FeIrO5 (space group P-1) / r2SCAN+U / G-modulus 65.8 GPa / Young's modulus of elasticity 160 GPa / Poisson coefficient 0.22 / mass density 6.86 g/cm³ / bulk modulus −V(∂P/∂V) 90.2 GPa / universal elastic anisotropy index 1.1
AuZnIn (space group F-43m) / r2SCAN / G-modulus 14.8 GPa / Young's modulus of elasticity 42.1 GPa / Poisson coefficient 0.42 / mass density 10 g/cm³ / bulk modulus −V(∂P/∂V) 86.4 GPa / universal elastic anisotropy index 0.35
FeTi3S6 (space group P-31c) / r2SCAN / G-modulus 43.1 GPa / Young's modulus of elasticity 108 GPa / Poisson coefficient 0.25 / mass density 3.61 g/cm³ / bulk modulus −V(∂P/∂V) 71.9 GPa / universal elastic anisotropy index 0.33
ScZrAuIn (space group P4mm) / r2SCAN / G-modulus 39.1 GPa / Young's modulus of elasticity 104 GPa / Poisson coefficient 0.33 / mass density 8.96 g/cm³ / bulk modulus −V(∂P/∂V) 100 GPa / universal elastic anisotropy index 1.2
V3C (space group Cmcm) / r2SCAN / G-modulus 144 GPa / Young's modulus of elasticity 364 GPa / Poisson coefficient 0.27 / mass density 6.38 g/cm³ / bulk modulus −V(∂P/∂V) 259 GPa / universal elastic anisotropy index 0.18
Na3FeO3 (space group P21/c) / r2SCAN+U / G-modulus 33.0 GPa / Young's modulus of elasticity 85.0 GPa / Poisson coefficient 0.29 / mass density 3.04 g/cm³ / bulk modulus −V(∂P/∂V) 66.5 GPa / universal elastic anisotropy index 0.19
Mg2TiIn4 (space group I4/mmm) / r2SCAN / G-modulus 35.8 GPa / Young's modulus of elasticity 89.9 GPa / Poisson coefficient 0.26 / mass density 5.80 g/cm³ / bulk modulus −V(∂P/∂V) 61.5 GPa / universal elastic anisotropy index 1.4
Sr2Pd6As (space group C2/m) / r2SCAN / G-modulus 29.8 GPa / Young's modulus of elasticity 81.4 GPa / Poisson coefficient 0.37 / mass density 8.58 g/cm³ / bulk modulus −V(∂P/∂V) 101 GPa / universal elastic anisotropy index 0.57
K3AuGe4 (space group Pmmn) / r2SCAN / G-modulus 10.3 GPa / Young's modulus of elasticity 26.7 GPa / Poisson coefficient 0.30 / mass density 4.13 g/cm³ / bulk modulus −V(∂P/∂V) 20.1 GPa / universal elastic anisotropy index 2.8
AuBe5-type GdCu5 / r2SCAN / G-modulus 35.5 GPa / Young's modulus of elasticity 97.0 GPa / Poisson coefficient 0.37 / mass density 9.19 g/cm³ / bulk modulus −V(∂P/∂V) 120 GPa / universal elastic anisotropy index 0.02
Ta3Ni2Pt3 (space group Immm) / r2SCAN / G-modulus 92.4 GPa / Young's modulus of elasticity 248 GPa / Poisson coefficient 0.34 / mass density 17.5 g/cm³ / bulk modulus −V(∂P/∂V) 255 GPa / universal elastic anisotropy index 0.96
CeMgPa2O8 (space group I-4m2) / r2SCAN / G-modulus 64.0 GPa / Young's modulus of elasticity 173 GPa / Poisson coefficient 0.35 / mass density 8.30 g/cm³ / bulk modulus −V(∂P/∂V) 196 GPa / universal elastic anisotropy index 2.9